Task: estimate the harmonic transition-state theory on rev-vdW-DF2 result for the reaction CH3N(CH)CH* → CH3NCH* + CH* on Pt(111) (remark: this method missed its lab check on barriers).
Answer: log10(k1/s⁻¹), forward step, T = 200 °C 2.9, log10(k1/s⁻¹), forward step, T = 300 °C 4.9, log10(k1/s⁻¹), forward step, T = 400 °C 6.3 and log10 of the reverse rate coefficient in s⁻¹ per surface site at 300 °C, for unit coverages of the reacting species 0.1

Q: What does PBEsol ΔSCF on r²SCAN+rVV10 geometries give for an O atom (in C9H21O3Ti; bonded to C and Ti; accepting an H bond from O; one of 3 alike) of the adsorbed product of the step O-H* + Ti(OiPr)4 → O-Ti(OiPr)3* + iPrOH on (010) β-Ga2O3 hydroxylated to 5.8 bridging and 5.8 terminal OH/nm² (surface coverage 0.73 nm⁻²) (remark: not checked against measurements; the product may have lower forms)?
A: The core-electron binding-energy shift of O 1s relative to O bonded to C and Ti in Ti(OiPr)4 vapour is 0.00 eV.

Task: estimate the rev-vdW-DF2 result for the CH3NCH + O → CH3NC + OH reaction with all species adsorbed on Ni(111).
Answer: transition-state C–H bond length for the bond being broken 1.39 Å, length of the forming H-O bond in the transition state 1.25 Å, ν‡ (magnitude of the imaginary frequency, fixed slab) 1550 cm-1, q_Bader(ads) at the TS -1.00 e and ZPE difference between transition state and initial state -0.18 eV

Task: estimate the r²SCAN with HSE06 band edges result for Ge on Zr's site in PbZrO3 [Pbam] (in the growth that favours it most, with chemical potentials relative to the elements of -3.59 eV for Ge and -9.04 eV for Zr) (remark: not checked against measurements).
Answer: defect formation energy at mid-gap 0.72 eV

Q: What does DFT (PBEsol) give for bulk diffusion of S in Ru (remark: the same calculation in r2SCAN missed its lab check)?
A: The diffusion activation energy Q, including any defect formation is 3.23 eV.

Task: estimate the r²SCAN on r²SCAN+rVV10 geometries result for the reaction Ge-Se + CH3OH → Ge-OCH3 + H-Se of one molecule with one Ge-Se bond in amorphous GeSe (at one 2.41 Å bond picked for a low transition state and for a low product, with the attacked Ge bonded to 1 Se and 3 Ge, and the leaving Se to 2 Ge at an angle of 113° to the bond) (remark: the same calculation in r2SCAN+rVV10 missed its lab check on reaction energies; a learned potential made the glass; the attacked bond doesn't fully break).
Answer: energy change on reaction, starting from the free gas and the gas-free glass (negative when favoured) 0.84 eV

Task: estimate the r²SCAN on HSE06 geometries result for Zn replacing Al paired with Ga replacing Al (Zn_Al–Ga_Al) in alpha-Al2O3 (charge +1, spin 1, about C1 symmetry, nucleus: Zn with 6 O at 1.92 to 2.23 Å, part of the defect, 2.23 Å from the atom with the most spin) (remark: HSE06, which gave the structure, may spread the hole too far).
Answer: ⁶⁷Zn quadrupolar coupling constant CQ -9.92 MHz and net unpaired spin inside the atomic Voronoi polyhedron 0.184 electrons

Q: What does HISS give for a Si vacancy near the Al2O3/4H-SiC(0001) interface (interface 1: Al2O3 on the (0001) Si-polar face of 4H-SiC, site 5.9 Å into the 4H-SiC, 4 C neighbours) (remark: one site in one model; the defect moves or rebonds away from this site; the same calculation in HSE06 missed its lab check)?
A: The defect effective U parameter centered on charge state +1 is 0.85 eV, the defect effective U parameter centered on charge state 0 is -0.42 eV and the defect effective U parameter centered on charge state -1 is 0.84 eV.

Task: estimate the BEEF-vdW on rescaled rev-vdW-DF2 geometries result for subsurface interstitial S under the Si-terminated NiSi2(111) surface (2.0 S atoms/nm², most stable site 2.58 to 5.16 Å deep) (remark: the same calculation in rev-vdW-DF2 missed its lab check on pure metals; a whole plane shifted sideways, so it may depend on the slab's size).
Answer: energy of absorption of sulfur with respect to gaseous H2S minus H2 (negative when exothermic) 3.36 eV and relative energy (on-surface sulfur taken as zero) 4.22 eV

Q: What does r²SCAN+rVV10//rev-vdW-DF2 give for Rh(1,5-cyclooctadiene)* → Rh(cyclo[CCH2CH2CHCHCH2CH2CH])* + H* on the Rh(100) surface (cod: 1,5-cyclooctadiene) (remark: this method puts whole depositions too far uphill)?
A: The reaction energy for separately adsorbed reactants and products is -0.38 eV.

Q: What does DD-r²SCAN give for a vacant N site paired with Ca replacing Al (Va_N–Ca_Al) in wurtzite AlN (net spin moment: 0 μB for charge 0, 1 μB for charge -1) (remark: such values missed their lab check)?
A: The lattice relaxation energy in charge state 0, starting from the relaxed structure of charge state -1 is 0.85 eV, the S (q = 0, from the q = -1 geometry) is 16, the effective phonon energy at charge 0, 0/-1 configuration coordinate is 47 meV, the lattice relaxation energy in charge state -1, starting from the relaxed structure of charge state 0 is 0.85 eV, the S (q = -1, from the q = 0 geometry) is 15 and the effective phonon energy at charge -1, 0/-1 configuration coordinate is 48 meV.

Task: estimate the r²SCAN on r²SCAN+rVV10 geometries result for a Cl atom (in Cl4Nb; bonded to Nb) of reacted NbCl5 (split into Cl4Nb (on Ir and O) and Cl (on Ir)) on 0.25 ML O(fcc)/Ir(111)-(2×2) (surface coverage 0.98 nm⁻²) (remark: other products may be lower).
Answer: Bader atomic charge q(Cl) in the electronic ground state -0.52 e, final-state Bader charge of Cl, including the core-hole charge 0.04 e and core-hole-induced increase in the adsorbate's Bader electron count (overestimates CT) 0.84

Q: What does DFT (r2SCAN) give for Re replacing Y (Re_Y) in YAG (Y3Al5O12) [Ia-3d]?
A: The QTAIM charge of the Re atom with the defect in the +4 charge state is 2.99 e, the QTAIM charge of the Re atom with the defect in the +3 charge state is 2.79 e, the QTAIM charge of the Re atom with the defect in the +2 charge state is 2.53 e, the QTAIM charge of the Re atom with the defect in the -1 charge state is 1.30 e and the QTAIM charge of the Re atom with the defect in the -2 charge state is 0.87 e.

Task: estimate the r²SCAN+rVV10 result for one triplet O2 molecule in HfAl2O5 (amorphous) (TS geometry at one supercell's bottleneck, centred 1.74 Å from the nearest atom of the empty host, with a closest O–Al contact of 1.92 Å) (remark: a learned potential made the glass; bonds of the glass change; the search can miss sites where the gas takes an electron or reacts; for the intact gas, which may also react with the glass; what the saddle joins is unconfirmed; the gas is partly an ion, which semilocal DFT favours; some of the gas's spin passes to the glass; one of the path's saddles is unconfirmed, so the barrier may be too low; a lower path may be missing; the top is approximate, as no saddle converged).
Answer: overall charge on the molecule by Bader partitioning -0.68 e, spin moment on the molecule normalized to the free-molecule value 0.59, length of the intramolecular bond (r_intra) 1.305 Å, maximum atomic displacement of the glass 0.78 Å and glass strain energy 3.10 eV

Q: What does optB88-vdW//rev-vdW-DF2 give for the reaction CO* → C* + O* on Co/Si-terminated CoSi(100) precovered with 3.4 CO per nm² (1.17 nm² cell) (remark: not checked against measurements; the surface itself rearranges)?
A: The reaction energy for separately adsorbed reactants and products is 1.34 eV.

Q: What does binary-encounter-Bethe (BEB) theory on G0W0 levels//ωB97X-D3(BJ) give for gaseous YEt2(NH2) (name: amidodiethylyttrium) (remark: not checked against measurements)?
A: The ⟨σ_ion v⟩ for Maxwellian electrons at kT_e = 2 eV is 1.3e-15 m³/s, the ⟨σ_ion v⟩ for Maxwellian electrons at kT_e = 3 eV is 7.5e-15 m³/s, the ⟨σ_ion v⟩ for Maxwellian electrons at kT_e = 5 eV is 3.8e-14 m³/s and the ⟨σ_ion v⟩ for Maxwellian electrons at kT_e = 10 eV is 1.7e-13 m³/s.

Task: estimate the r²SCAN+rVV10 result for the reaction Mg(C5H5)2(g) → MgC5H5* + C5H5* (dissociative adsorption; MgC5H5 goes to the Ga atom and C5H5 to the As atom) at two top atoms that face each other across a trough (bare Ga and bare As) on clean GaAs(110) (1.35 nm² cell) (remark: this method missed its lab check on barriers; a lower path may exist).
Answer: energy barrier measured from an intermediate 2.39 eV, apparent activation energy (TS relative to the separated reactants) 1.40 eV, reverse reaction barrier 0.44 eV and overall reaction barrier, maximum energy rise from any state to a subsequent state 2.39 eV

Task: estimate the DFT-LDA result for rock salt-type GaN:Mg,W (6.25% Mg, 2.08% W, relative to all cations) (fully relaxed Ga44Mg3WN48 supercell, one special quasi-random structure) (remark: not checked against measurements).
Answer: cell length a 4.195 Å

Task: estimate the r²SCAN with semicore states result for a Ga atom (bonded to 4 O at 1.81 to 1.92 Å) (the lower in coupling of 2 such) in a-In–Ga–Zn–O with cation ratio In:Ga:Zn = 1:4:1 (pristine, quenched model 7) (remark: such values missed their lab check; a learned potential made the glass).
Answer: ⁷¹Ga quadrupole coupling constant (C_Q) -20.9 MHz

Task: estimate the DD-PBE0 on HSE06 geometries result for Mg replacing Ti paired with Mg replacing Ti (Mg_Ti–Mg_Ti) in rutile TiO2 [P4_2/mnm] (charge -1, spin 1/2, about C1 symmetry, nucleus: O with 1 O at 1.32 Å, 1 Mg at 2.07 Å and 1 Ti at 2.16 Å, with the most spin) (remark: this charge is never the stable one; the sign means little, as η is near 1).
Answer: quadrupolar coupling constant χ of oxygen-17 -14.0 MHz

Task: estimate the DD-RSH-CAM result for Li replacing Al (Li_Al) in InAl7N8 [Cm] (ordered alloy, Wyckoff position 2a, coordinated by 4 N at an average distance of 1.91 Å).
Answer: nearest-neighbour distance dNN of Li (neighbour: N), charge +4 1.94 Å, Li off-site displacement, q = +4 0.98 Å, nearest-neighbour distance dNN of Li (neighbour: N), charge +3 1.85 Å, Li off-site displacement, q = +3 0.88 Å, nearest-neighbour distance dNN of Li (neighbour: N), charge +1 1.86 Å and Li off-site displacement, q = +1 0.10 Å

Task: estimate the binary-encounter-Bethe (BEB) theory on G0W0 levels//ωB97X-D3(BJ) result for gaseous BMe(OMe) (name: methoxo(methyl)boron) (remark: not checked against measurements).
Answer: total electron-impact ionization cross section at 8 eV 0.0539 Å², total electron-impact ionization cross section at 10 eV 0.324 Å², total electron-impact ionization cross section at 12 eV 0.564 Å², total electron-impact ionization cross section at 15 eV 1.35 Å², total electron-impact ionization cross section at 20 eV 3.45 Å² and total electron-impact ionization cross section at 30 eV 6.63 Å²

Task: estimate the PBE0-D3(BJ)/SMD//B3LYP-D4 with 12 explicit outer waters result for the acid dissociation equilibrium [Fe(C2H3N3)2(H2O)4]³⁺ ⇌ [Fe(C2H3N3)2(OH)(H2O)3]²⁺ + H⁺ in water (ligand, in any protonation state: 1,2,4-triazole) (remark: the same calculation in ωB97M-V/SMD missed its lab check; the method's mean absolute error on like measurements is 2.2 log units).
Answer: pK_a at 25 °C -1.4

Task: estimate the DFT (r2SCAN) result for HfN [Fm-3m] (in shear on (110) along [1-10], other stresses relaxed).
Answer: ρv² of the slowest elastic wave under 7% shear strain 102.7 GPa